Computed values

crystal	symmetry	case	method	result
InBa2O3Br(1 0 0)	P4/nmm, no. 129	d_slab = 4.2 Å	N12-SX	electron affinity χ 3.09 eV
VTi2Si3	Amm2, no. 38	neutral Si-site vacancy (site 2 of 3), 36 atoms per supercell	r²SCAN	mean outward NN displacement Δr around the defect -0.014 Å; maximum atomic displacement in the host lattice 0.150 Å
Zn3CuSc3Si2(10-10)	P-62m, no. 189	d_slab = 16.6 Å	r²SCAN+D3(BJ)	surface formation energy 2.06 J/m2
RuW2Ta3	P4/mmm, no. 123	-	r²SCAN	E_form -0.25 eV/atom